Crystal & System & Functional & Remark & Result \\
\hline
aqueous cleavage of the Si-H bond of Si-H on the dimer of a nine-atom cage cut from Si(100) and capped with H (a cluster model of silicon) by F⁻ & associative pathway, 3 additional explicit waters, etchant concentration 1 mol/L & r²SCAN-D4/SMD//B3LYP-D4 & this method missed its lab check & free energy of the pre-reaction complex with respect to the isolated reactants at 25 °C 33.5 kJ mol⁻¹; relative Gibbs energy of TS1 (Si-F formation, 25 °C, separated reactants taken as zero) 70.7 kJ mol⁻¹; G$_{rel}$ of the intermediate (adduct, 25 °C, separated reactants as reference) 53.6 kJ mol⁻¹; ΔG(TS2, Si–H cleavage + H transfer) vs. separated reactants at 25 °C 116.6 kJ mol⁻¹ \\
aqueous-phase Si-H oxidation of Si(OH)$_3$-H by H$_2$O$_2$ with NH$_3$ & multi-step oxidation pathway, 3 extra explicit waters, 1 mol L⁻¹ pre-associated etchant & PBE0-D3(BJ)/SMD//B3LYP-D4 & this method missed its lab check & free energy of the pre-reaction complex with respect to the isolated reactants at 25 °C 6.0 kJ mol⁻¹; relative Gibbs energy of TS1 (Si-O formation, 25 °C, separated reactants taken as zero) 51.5 kJ mol⁻¹; G$_{rel}$ of the intermediate (adduct, 25 °C, separated reactants as reference) 33.3 kJ mol⁻¹; Gibbs free energy change from the separate reactants to transition state 2 (O–H bond formation, Si–H and O–O bond rupture, H transfer) at 25 °C 68.0 kJ mol⁻¹; Gibbs free energy of the product complex relative to the separated reactants at 25 °C -423.5 kJ mol⁻¹ \\
cleavage of the In–As bond by HF in water for the In(OH)$_2$(H$_2$O)-AsH$_2$ cluster model of InAs & no additional explicit waters, 1 M etchant, path with the incoming group binding the metal first & r²SCAN-D4/SMD//B3LYP-D4 & this method missed its lab check; includes the metal's uptake of water; the metal may hold too few waters & free energy of the pre-reaction complex with respect to the isolated reactants at 25 °C -37.5 kJ mol⁻¹; Gibbs energy of the first transition state relative to the separated reactants, 2 H transfers, 25 °C 52.4 kJ mol⁻¹; Gibbs energy of the first intermediate relative to the separated reactants, with the bond whole and no new group other than water on the metal, 25 °C 20.2 kJ mol⁻¹; ΔG‡ of TS2 (In–F bond making with H transfer, 25 °C) measured from the separated reactants 41.5 kJ mol⁻¹; ΔG(IM2) relative to isolated reactants (bond unbroken, new metal-bound group other than H₂O, T = 25 °C) 4.0 kJ mol⁻¹; Gibbs free energy of the product complex relative to the separated reactants at 25 °C 20.8 kJ mol⁻¹ \\
the aqueous oxidation of the Ge-Si bond of Ge(OH)3-SiH3 (a cluster model of SiGe) by H2SO5 & 3 further explicit waters, etchant at 1 mol/L, its parts already together, multistep oxidation & r²SCAN-D4/SMD//B3LYP-D4 & this method missed its lab check & free energy of the pre-reaction complex with respect to the isolated reactants at 25 °C 2.2 kJ mol⁻¹; Gibbs energy of the first transition state relative to the separated reactants (Si-O forms, Ge-Si breaks and 2 H transfers, 25 °C) 59.6 kJ/mol; free-energy change at 25 °C from the separated reactants to the intermediate with the bond broken and the site left vacant -17.1 kJ mol⁻¹; Gibbs energy of the second transition state relative to the separated reactants (Ge-O forms, O-O breaks and 2 H transfers, 25 °C) 2.0 kJ/mol; Gibbs free energy of the product complex relative to the separated reactants at 25 °C -428.6 kJ mol⁻¹ \\
reaction in which H$_2$O$_2$ oxidizes the Si-Si bond of the silicon model cluster Si(OH)$_3$-SiH$_2$F in water & stepwise oxidative pathway, 1 M etchant, 3 added explicit waters & DLPNO-CCSD(T)/CBS//B3LYP-D4 plus ωB97M-V/SMD solvation & this method missed its lab check & free energy of the pre-reaction complex with respect to the isolated reactants at 25 °C 18.7 kJ mol⁻¹; ΔG (separated reactants → intermediate, bond uncleaved, T = 25 °C) 56.8 kJ mol⁻¹; Gibbs energy of the second transition state relative to the separated reactants (2 Si-O bonds form, Si-Si breaks, O-O breaks and H transfer, 25 °C) 74.8 kJ/mol; Gibbs free energy of the product complex relative to the separated reactants at 25 °C -577.7 kJ mol⁻¹ \\
B-O bond breaking by aqueous H$_3$PO$_4$ etchant in a B(OH)$_2$-OSi(OH)$_3$ cluster model of BSG (borosilicate glass) & with 1 more explicit water and 1 M etchant, adduct-forming associative path & ωB97M-V/SMD//B3LYP-D4 & this method missed its lab check & free energy of the pre-reaction complex with respect to the isolated reactants at 25 °C 7.9 kJ mol⁻¹; relative Gibbs energy of TS1 (B-O formation, 25 °C, separated reactants taken as zero) 40.9 kJ mol⁻¹; G$_{rel}$ of the intermediate (adduct, 25 °C, separated reactants as reference) 40.1 kJ mol⁻¹; ΔG(TS2, B–O cleavage + H transfer) vs. separated reactants at 25 °C 49.8 kJ mol⁻¹; Gibbs free energy of the product complex relative to the separated reactants at 25 °C 19.1 kJ mol⁻¹ \\
aqueous cleavage of the Si-Si bond of SiH2-SiH2 in the ring SiH2(SiH2)4 (a cluster model of amorphous silicon) by water & pure water, 3 explicit water molecules added, direct reaction, no adduct formed & PBE0-D3(BJ)/SMD//B3LYP-D4 & this method missed its lab check & free energy of the pre-reaction complex with respect to the isolated reactants at 25 °C 23.2 kJ mol⁻¹; relative Gibbs energy of transition state 1 with respect to the separated reactants, Si-O bond forming, Si-Si bond breaking and 2 H transfers, at 25 °C 111.9 kJ mol⁻¹; free energy at 25 °C of the bond-cleaved intermediate with a new group on the centre, relative to the isolated reactants 97.1 kJ mol⁻¹; G(TS2, 2 H transfers) − G(separated reactants) at 25 °C 94.4 kJ mol⁻¹; Gibbs free energy of the product complex relative to the separated reactants at 25 °C -35.6 kJ mol⁻¹ \\
W-O hydrolysis step in acidic wet etching of WO$_3$ (modeled by the WO$_2$(OH)-OWO$_2$OH cluster) with aqueous H$_3$O⁺ & no additional explicit H2O molecules, 1 mol/L etchant, hydrolytic route & ωB97M-V/SMD//B3LYP-D4 & this method missed its lab check; includes the metal's uptake of water; the metal may hold too few waters; with so few waters the separated reactants lie too high, so the etchant seems too reactive; forms with a further bridge, which can be much lower, were left out & free energy of the pre-reaction complex with respect to the isolated reactants at 25 °C -9.1 kJ mol⁻¹; Gibbs free energy of the product complex relative to the separated reactants at 25 °C 23.7 kJ mol⁻¹ \\
HF-facilitated water attack on cluster-modeled SiO$_2$ (Si(OSiH$_3$)$_3$-OH) with Si-O bond rupture in an aqueous medium & associative pathway, 3 additional explicit waters, etchant concentration 1 mol/L & LC-ωPBE-D3(BJ)/SMD//B3LYP-D4 & this method missed its lab check & free energy of the pre-reaction complex with respect to the isolated reactants at 25 °C 22.6 kJ mol⁻¹; G$_{rel}$ of the 1st TS (Si–O formation with 3-fold H transfer, 25 °C, separated reactants as reference) 82.9 kJ mol⁻¹; G$_{rel}$ of the intermediate (adduct, 25 °C, separated reactants as reference) 65.3 kJ mol⁻¹; free energy of the second transition state (Si–O bond breaking) relative to the isolated reactants at 25 °C 70.4 kJ mol⁻¹; Gibbs free energy of the product complex relative to the separated reactants at 25 °C 29.6 kJ mol⁻¹ \\
cleavage of the Zr–O bond by HF in water for the Zr(OH)$_3$-OZr(OH)$_3$ cluster model of ZrO$_2$ & no additional explicit waters, 1 M etchant, path with the incoming group binding the metal first & r²SCAN-D4/SMD//B3LYP-D4 & this method missed its lab check; includes the metal's uptake of water; the metal may hold too few waters; forms with a further bridge, which can be much lower, were left out & free energy of the pre-reaction complex with respect to the isolated reactants at 25 °C -21.9 kJ mol⁻¹; first transition-state free energy with respect to infinitely separated reactants (zirconium–fluorine bond formation and hydrogen transfer, 25 °C) -17.7 kJ mol⁻¹; Gibbs free energy of the first intermediate (bond intact, new non-water ligand on the metal) relative to the separated reactants at 25 °C -78.7 kJ mol⁻¹; relative Gibbs energy of TS2 (hydrogen transfer, 25 °C, separated reactants as zero) -23.6 kJ mol⁻¹; ΔG(IM2) relative to isolated reactants (bond unbroken, new metal-bound group other than H₂O, T = 25 °C) -57.1 kJ mol⁻¹; ΔG‡ for Zr-O bond cleavage via TS3 measured from the separated reactants at 25 °C -25.2 kJ mol⁻¹ \\
the aqueous cleavage of the Si-Si bond of Si(SiH3)(OH)2-SiH3 (a cluster model of silicon) by water & 4 further explicit waters, in pure water, direct path with no adduct & r²SCAN-D4/SMD//B3LYP-D4 & this method missed its lab check & free energy of the pre-reaction complex with respect to the isolated reactants at 25 °C 4.9 kJ mol⁻¹; ΔG‡ relative to separated reactants at 25 °C (TS1: Si–O forming, Si–Si breaking, H transfer) 78.9 kJ mol⁻¹; free energy at 25 °C of the bond-cleaved intermediate with a new group on the centre, relative to the isolated reactants 55.5 kJ mol⁻¹; Gibbs free energy of the product complex relative to the separated reactants at 25 °C -92.0 kJ mol⁻¹ \\
Si-Ge hydrolysis step in acidic wet etching of SiGe (modeled by the SiH$_2$(OH)-GeH$_3$ cluster) with aqueous H$_3$O⁺ & 3 extra explicit H2O, [etchant] = 1 M, direct route, no adduct & PBE0-D3(BJ)/SMD//B3LYP-D4 & this method missed its lab check; probably too high, as the hydronium must stay beside the bond & free energy of the pre-reaction complex with respect to the isolated reactants at 25 °C 24.6 kJ mol⁻¹; free energy of TS1 with respect to the isolated reactants at 25 °C (Si–O bond forming, Si–Ge bond breaking, hydrogen transfer) 130.6 kJ mol⁻¹; free energy at 25 °C of the bond-cleaved intermediate with a new group on the centre, relative to the isolated reactants 111.3 kJ mol⁻¹; Gibbs free energy of the product complex relative to the separated reactants at 25 °C -39.5 kJ mol⁻¹ \\
aqueous oxidation of the Ge-H bond of Ge(GeH3)3-H (a cluster model of germanium) by H2O2 with F⁻ & concerted oxidation pathway, 3 extra explicit waters, 1 mol L⁻¹ pre-associated etchant & PBE0-D3(BJ)/SMD//B3LYP-D4 & this method missed its lab check & free energy of the pre-reaction complex with respect to the isolated reactants at 25 °C 17.0 kJ mol⁻¹; Gibbs energy of the transition state relative to the separated reactants (Ge-O forms, H-O forms, Ge-H breaks, O-O breaks and H transfer, 25 °C) 124.7 kJ mol⁻¹; Gibbs free energy of the product complex relative to the separated reactants at 25 °C -328.3 kJ mol⁻¹ \\
the aqueous oxidation of the Si-Sb bond of Si(OH)3-SbH2 (a cluster model of antimony-doped silicon) by H2O2 & 3 further explicit waters, etchant at 1 mol/L, multistep oxidation & LC-ωPBE-D3(BJ)/SMD//B3LYP-D4 & this method missed its lab check & free energy of the pre-reaction complex with respect to the isolated reactants at 25 °C 15.6 kJ mol⁻¹; G$_{rel}$ of the intermediate (adduct, 25 °C, separated reactants as reference) 78.6 kJ mol⁻¹; Gibbs free energy of TS2 (Sb–O bond formation, Si–Sb and O–O bond cleavage, H transfer) relative to the separated reactants at 25 °C 120.3 kJ mol⁻¹; Gibbs free energy of the product complex relative to the separated reactants at 25 °C -416.8 kJ mol⁻¹ \\
aqueous wet-etch step in which two HF together break the Si-N bond of the SiCN model Si(CH$_3$)(NH$_2$)$_2$-NHSiH$_3$ & with 3 extra water molecules treated explicitly, 1 mol L⁻¹ preassembled etchant, via an associative pathway & ωB97M-V/C-PCM//B3LYP-D4 & this method missed its lab check & free energy of the pre-reaction complex with respect to the isolated reactants at 25 °C 15.3 kJ mol⁻¹; Gibbs free energy at 25 °C of adduct intermediate Int1 referenced to the infinitely separated reactants -33.1 kJ mol⁻¹; second-intermediate free energy referenced to the free reactants (adduct, 25 °C) -56.8 kJ mol⁻¹; ΔG(TS3, Si–F formation) vs. separated reactants at 25 °C -35.6 kJ mol⁻¹; ΔG(INT3, adduct) vs. separated reactants at 25 °C -74.1 kJ mol⁻¹; fourth transition-state free energy with respect to infinitely separated reactants (hydrogen transfer, 25 °C) -49.7 kJ mol⁻¹ \\
aqueous cleavage of the Zn-O bond of Zn(OH)(H2O)2-OSn(OH)3 (a cluster model of an oxide of In, Ga, Zn or Sn, such as IGZO or ITO) by F⁻ & explicit solvation by 3 further H2O, 1 mol dm⁻³ etchant, mechanism in which the metal first coordinates the new ligand & ωB97M-V/C-PCM//B3LYP-D4 & this method missed its lab check; includes the metal's uptake of water; the metal may hold too few waters; forms with a further bridge, which can be much lower, were left out & free energy of the pre-reaction complex with respect to the isolated reactants at 25 °C -100.9 kJ mol⁻¹; relative Gibbs energy of TS1 (Zn-F formation, 25 °C, separated reactants taken as zero) -86.8 kJ mol⁻¹ \\